Computed values

PBEsol gives Ga substituting for Zn in MgZn2CrN4 [Pmn21] (1 in 8) a theoretical largest energy gap near the Fermi level of 1.115 eV and a theoretical HOMO-LUMO gap of 0.000 eV.
r2SCAN gives Ba5Bi2O2 [P4/mmm] a theoretical largest energy gap near the Fermi level of 0.526 eV and a theoretical HOMO-LUMO gap of 0.526 eV.
HLE16 gives the Mn_Si defect in wurtzite-derived ZnSiN2 (on 1 of 8 sublattice sites) (remark: doubtful) a theoretical largest energy gap near the Fermi level of 1.841 eV.
r2SCAN gives the S_Se^× defect (site 1 of 2) in ordered CdS0.25Se0.75 [Amm2] (32-atom supercell) a theoretical largest energy gap near the Fermi level of 1.095 eV and a theoretical HOMO-LUMO gap of 1.095 eV.
HSE06 predicts that the Se_i^× defect in Cd2HgSe3 [Cm] (30-atom supercell) has a theoretical largest energy gap near the Fermi level of 0.913 eV and a theoretical HOMO-LUMO gap of 0.913 eV.
HSE06+D3(BJ) gives the V_Se^× defect (site 2 of 3) in Sb6SSe3Te5 [P1] (30-atom supercell) a theoretical largest energy gap near the Fermi level of 0.571 eV and a theoretical HOMO-LUMO gap of 0.571 eV.
GW (G0W0@r2SCAN) predicts that the F_O defect (site 2 of 4) in CaSbO4 [P-1] (on 1 of 16 sublattice sites) (remark: doubtful) has a theoretical largest energy gap near the Fermi level of 2.051 eV.
r2SCAN+D3(BJ) gives the V_In^× defect (site 2 of 4) in ordered In0.5Ga0.5S0.125Se0.875 [Cm] (48-atom supercell) a theoretical largest energy gap near the Fermi level of 0.541 eV and a theoretical HOMO-LUMO gap of 0.000 eV.
HSE06 predicts that the Mn_Cr defect (site 1 of 2) in CaCr2HfO6 [R3] (on 1 of 8 sublattice sites) (remark: doubtful) has a theoretical largest energy gap near the Fermi level of 2.470 eV.
TPSSh gives the Sc_i^× defect in CsScS2 [R-3m] (28-atom supercell) (remark: doubtful: the moment doesn't fit the electron count, so bands are partly filled on this k-mesh) a theoretical largest energy gap near the Fermi level of 2.217 eV, a theoretical HOMO-LUMO gap of 0.000 eV, a M_tot per cell of 1.75 Bohr magnetons and a maximum local spin moment of 0.523 Bohr magnetons.
LDA gives ordered ZrGe1.5Si0.5N4 [R3m] a theoretical largest energy gap near the Fermi level of 1.899 eV and a theoretical HOMO-LUMO gap of 1.899 eV.
HSE06 predicts that the Cl_S defect in ordered CdS0.25Te0.75 [Pmm2] (on 1 of 4 sublattice sites) has a theoretical largest energy gap near the Fermi level of 1.222 eV and a theoretical HOMO-LUMO gap of 0.000 eV.
rVV10 predicts that ordered Sn0.75Ge0.25Se [Pm] has a theoretical largest energy gap near the Fermi level of 0.558 eV and a theoretical HOMO-LUMO gap of 0.558 eV.
rVV10 predicts that the Pb_Bi defect in BiCrS3 [P-1] (on 1 of 6 sublattice sites) has a theoretical largest energy gap near the Fermi level of 0.265 eV and a theoretical HOMO-LUMO gap of 0.000 eV.
HSE06 gives GeSi11 [C222] a theoretical largest energy gap near the Fermi level of 1.155 eV and a theoretical HOMO-LUMO gap of 1.155 eV.
TASK gives the Y_Sc^× defect in ordered YSc0.5Ga0.5N2 [C2/m] (32-atom supercell) a theoretical largest energy gap near the Fermi level of 1.505 eV and a theoretical HOMO-LUMO gap of 1.505 eV.
CAM-B3LYP predicts that a neutral In vacancy (site 5 of 7) in In7GaP7Sb [Cm] (32-atom cell) (remark: doubtful: the moment doesn't fit the electron count, so bands are partly filled on this k-mesh) has a theoretical largest energy gap near the Fermi level of 0.599 eV, a theoretical HOMO-LUMO gap of 0.000 eV, a M_tot per cell of 2 Bohr magnetons and a maximum local spin moment of 0.414 Bohr magnetons.
AM05 predicts that Cd substituting for Ag (3-fold site) in Ag4TeO4S [P213] (1 in 16) has a theoretical largest energy gap near the Fermi level of 0.780 eV and a theoretical HOMO-LUMO gap of 0.000 eV.
r2SCAN+D4 predicts that the Ga_P^× defect (site 4 of 7) in InGa4Al2P7 [R3m] (42-atom supercell) (remark: doubtful: the moment doesn't fit the electron count, so bands are partly filled on this k-mesh) has a theoretical largest energy gap near the Fermi level of 0.711 eV and a theoretical HOMO-LUMO gap of 0.000 eV.
r2SCAN+D3(BJ) gives Ga3PAsSb [Pmn21] a theoretical largest energy gap near the Fermi level of 0.463 eV and a theoretical HOMO-LUMO gap of 0.463 eV.
BEEF-vdW gives M-type LuTaO4 [C2/c] a theoretical largest energy gap near the Fermi level of 4.216 eV and a theoretical HOMO-LUMO gap of 4.216 eV.
LDA gives the H_i^× defect in CsK2ScP2O8 [P-3m1] (28-atom supercell) a theoretical largest energy gap near the Fermi level of 4.635 eV and a theoretical HOMO-LUMO gap of 0.000 eV.
revM11 predicts that the V_Mg^× defect (site 2 of 4) in ordered Mg0.5Zn0.5Se [Cm] (32-atom supercell) (remark: doubtful: the run may have ended in a false, metastable or unconverged electronic or spin state) has a theoretical largest energy gap near the Fermi level of 1.564 eV and a theoretical HOMO-LUMO gap of 0.000 eV.
DD-r2SCANH gives RbGaBr6 [P1] a theoretical largest energy gap near the Fermi level of 5.102 eV and a theoretical HOMO-LUMO gap of 5.102 eV.